Calculated properties

KNaO (Pnma) by HSE06 -> computed direct band gap 4.11 eV
KAuH2 (R-3m) by HSE06 -> computed direct band gap 4.14 eV
KNaLaNbO₅ (P4/nmm) by r²SCAN -> computed direct band gap 4.11 eV
TlSmSe₂ (R3̄m) by HSE06 (remark: 4f levels left out) -> computed direct band gap 2.46 eV, computed E_gap with SO coupling 1.64 eV
samarium fluoride (P3̄c1) by r²SCAN (remark: 4f levels left out) -> computed direct band gap 8.63 eV
ZrSi2N4 (P-3m1) by HSE06 -> computed direct band gap 2.30 eV
Ag2ICl (R-3m) by HSE06 -> computed direct band gap 1.73 eV
NaGaO2 (R-3m) by HSE06 -> computed direct band gap 5.24 eV
InTiSeBr5 (P2/m) by HSE06 -> computed direct band gap 2.33 eV
PbHg(BO₃)₂ (R3̄) by HSE06 -> computed direct band gap 2.46 eV
Zn2ZrTiN4 (Pc) by HSE06+D3 -> computed direct band gap 4.13 eV, crystallographic density D_x 5.46 g/cm3, formation energy ΔE_cp relative to the most competing phases 59 meV per atom
Th3N2S2F2 (I4mm) by HSE06 -> computed direct band gap 1.05 eV